Simulation summary

KMgBiH6 (P3m1) by DFT (PBEsol) -> reciprocal of the direction-averaged inverse hole effective mass 0.940 mₑ
Ga4Te3Se (P3m1) by PET-OMAD-S+D3(BJ) (machine-learned potential) -> mean atomic volume 26.7 Å3/atom
GaAl5N6 (Amm2) by PET-MAD-S 1.6 (machine-learned potential) -> minimum optical phonon frequency ω_min at the Γ point (imaginary modes negative) 23.33 cm^-1
BeCdSi2P4 (I-4) by DFT (PBE) -> K0 83 GPa
SnSi5Ge6 (Pmm2) by DFT (PBEsol) -> E_form 0.05 eV per atom
Sr3CdF8 (Pm-3m) by PET-MAD-S 1.6 (machine-learned potential) -> K0 81 GPa
rock-salt NaF (Fm-3m), -2% biaxial strain in the (001) plane by HSE06@PBE -> calculated band gap 8.93 eV; vs experiment: unstrained NaF (Fm-3m): band gap 11.5 eV
ZrTiSi4 (C2/m) by DFT (PBEsol) -> E_form -0.69 eV per atom
ordered Ge0.125Si0.875 (R3m), +1.6% isotropic strain within the (0001) plane by DFT (PBE) -> calculated band gap 0.45 eV
NbBiBr (P3m1) by PBE+D3(BJ) -> density 8.736 g/cm3, avg. NN distance rNN 2.777 Å, a-axis lattice constant 3.300 Å, unit-cell parameter c 7.696 Å, mean bond length between the Bi site and its 3 nearest neighbours 3.069 Å
ordered Zr0.75Ti0.25S2 (Amm2) by DFT (PBE) -> mean atomic volume 20.2 Å3/atom
Cd2WMoO8 (P2), +2.4% uniaxial strain along [001], other dimensions held by MACE-MPA-0 (machine-learned potential) -> elastic strain energy 4.475 meV atom⁻¹, uniaxial tensile stress (negative in compression) 4.464 GPa
Na6SiO (P-6m2) by DFT (PBE) -> density of states N(E) averaged over approximately EF ± 0.2 eV 0.329 states/eV per atom
SiCO4 (P2_1) by WC -> calculated band gap 6.37 eV
Hg5ZnP2BiAs (Amm2) by DFT (PBE) (remark: doubtful) -> density of states N(E) averaged over approximately EF ± 0.2 eV 0.174 states/eV per atom
BaCdSb2 (I4/mmm), -4.5% biaxial strain in the (001) plane by PET-OMAD-S (machine-learned potential) -> mean atomic volume 29.3 Å3/atom
ordered PbSe0.5Te0.5 (R-3m) by SevenNet-0 (machine-learned potential) -> K0 42 GPa
Ba2MgCl6 (P-3m1) by DFT (PBE) -> reciprocal of the direction-averaged inverse hole effective mass 4.071 mₑ
CuRhO2 (I41/amd) by PET-OMat-S (machine-learned potential) (remark: without LO-TO splitting) -> highest optical phonon frequency at Γ 469 cm^-1
PtSi (P213) by DFT (PBE) (remark: without LO-TO splitting) -> highest optical phonon frequency at Γ 287 cm^-1
GaN (P63/mmc) by rVV10 -> calculated band gap 0.99 eV; vs experiment: GaN (wurtzite, P63mc): band gap 3.42 eV
WMo2TiSe8 (P-6m2) by DFT-LDA (remark: doubtful: it includes the strain energy of another functional's geometry) -> E_form -0.76 eV per atom
In2GaAl3P6 (Cm) by DFT (PBEsol) -> mean atomic volume 21.9 Å3/atom
MoCrGe2S2 (P2/m) by r2SCAN meta-GGA (remark: not the ground state) -> density of states N(E) averaged over approximately EF ± 0.2 eV 0.566 states/eV per atom, spin polarization near the Fermi level -9.45 %, max. atomic spin moment ms 1.661 μ_B
CdS (cadmium monosulfide) (P6_3mc), +1% (10-10) biaxial strain, out-of-plane dimension fixed by DFT (PBE) -> calculated minimum vertical band gap 1.000 eV; vs experiment: unstrained CdS (sphalerite, F-43m): band gap 2.4 eV
CdPbTe2 (P3m1) by MACE-MPA-0 (machine-learned potential) (remark: without LO-TO splitting) -> highest optical phonon frequency at Γ 122 cm^-1
ordered NbS0.5Se1.5 (P3m1) by PBE+D3(BJ) -> mean atomic volume 20.6 Å3/atom
ZrTiO4 (I-4m2), +2% biaxial strain in the (001) plane by DFT-LDA -> a-axis lattice constant 3.938 Å, unit-cell parameter c 9.815 Å, density 4.432 g/cm3, avg. NN distance rNN 1.972 Å, minimum first-shell distance around Ti 1.935 Å, d_max from Ti to its first coordination shell 1.995 Å; vs experiment: unstrained ZrTiO4 (orthorhombic, Pbcn): density 5.15 g/cm³ (theoretical density from unit cell)
Fe3PtCo (P4mm) by MACE-MPA-0 (machine-learned potential) -> K0 199 GPa
ordered GaSe0.5S0.5 (R3m) by r2SCAN+D3(BJ) -> a-axis lattice constant 3.667 Å, unit-cell parameter c 23.63 Å, density 4.534 g/cm3, avg. NN distance rNN 2.392 Å
TiSiO4 (titanium orthosilicate) (R-3m) by SCAN (remark: doubtful: it includes the strain energy of another functional's geometry) -> E_form -3.08 eV per atom
WC-type niobium(III) nitride, -4.5% (0001) biaxial strain, out-of-plane dimension fixed by LAK -> density of states N(E) averaged over approximately EF ± 0.2 eV 0.060 states/eV per atom, elastic strain energy 123.4 meV atom⁻¹, mean biaxial stress (tension positive) -42.96 GPa